PET-OMAD-S (machine-learned potential) predicts that Zn5Hf4Ca (P4/mmm, tetragonal) has an E_f of -0.21 eV per atom.
r2SCAN+SOC predicts that NbTa6 (R-3, rhombohedral) has a density of electronic states g(E) within roughly 0.4 eV on either side of the Fermi level of 1.321 states/eV per atom.